Simulation summary

Si6 Ta1 Ti2 [C222], (001) surface plane, slab thickness = 6.5 Å
functional: PBEsol
DOS within ~0.2 eV of E$_F$: 0.977 states/eV per atom

Ru2 Si1 [Pnma], (010) surface plane, slab thickness = 6.0 Å
functional: r²SCAN
DOS within ~0.2 eV of E$_F$: 0.919 states/eV per atom

NaAgF6 [R-3], neutral Na vacancy, 32-atom cell
functional: B3LYP
calculated widest band gap in the vicinity of the Fermi level: 2.797 eV
calculated energy of the lowest unoccupied state relative to the highest occupied state: 0.000 eV
net spin magnetization integrated over the cell: 1 μB
maximum site-projected spin moment: 0.119 μB

Al1 Ga1 Sc1 [P$\bar{6}$m2], $\mathrm{Ta_{Sc}}$ defect, 1 out of 12
functional: LDA
DOS within ~0.4 eV of E$_F$: 0.371 states/eV per atom

B1 Ca1 Si1 [P$\bar{6}$m2], (11$\bar{2}$0) surface plane, slab thickness = 8.8 Å
functional: r²SCAN
remark: doubtful
work function Φ: 3.40 eV

C1 Cr1 Ti1 [R3m]
functional: LDA
remark: doubtful: it includes the strain energy of another functional's geometry
ΔH$_f$: -0.38 eV/atom

CaIrO3-type NaCoF$_3$, (110) surface plane, slab thickness = 5.7 Å
functional: r²SCAN
ionization potential: 4.87 eV

Fe3 Ga1 [Cmcm]
functional: r²SCAN
DOS within ~0.4 eV of E$_F$: 0.553 states/eV per atom
spin polarization near E$_F$: -41.09 %
maximum site-projected spin moment: 2.477 μB
lab value: Fe3 Ga1 (Fm-3m): ordered moment = 2.18 μB (for Fe, 298 K, site D)

YbCoIn5 [P4/mmm], neutral In-on-Yb antisite, 28-atom cell, from the pure elements
functional: LDA
remark: doubtful: it includes the strain energy of another functional's geometry
energy of formation: 2.89 eV

NaNiO2 [Pmmn], (100) surface, 5.6 Å film
functional: HSE06
ionization potential: 5.07 eV

SnSb3 [R-3m]
functional: BEEF-vdW
DOS within ~0.4 eV of E$_F$: 0.347 states/eV per atom

BaGaGeH [P3m1], (11-20) surface, 10.8 Å film
functional: PBEsol
ionization potential: 3.66 eV

ordered InTe$_{0.5}$Se$_{0.5}$ [P$\bar{3}$m1]
functional: GW (G0W0 from r2SCAN)
calculated minimum vertical band gap: 1.143 eV

ordered Hf$_{0.5}$Zr$_{0.5}$TaSe$_4$ [Cm], $\mathrm{Nb_{Ta}}$ defect (site 2 of 2), 1 out of 4
functional: rVV10
DOS within ~0.4 eV of E$_F$: 0.446 states/eV per atom

Be1 Cl6 Sb1 Tl1 [P3], nanosheet, 1-layer
functional: EV93
remark: doubtful
ionization potential: 4.39 eV

TiRhPdCu [Pmmm], neutral Ti-on-Cu antisite, 32-atom cell
functional: r²SCAN
mean radial displacement of the defect's first coordination shell (positive outward): 0.037 angstrom
displacement d$_{max}$ of the most displaced host atom: 0.151 angstrom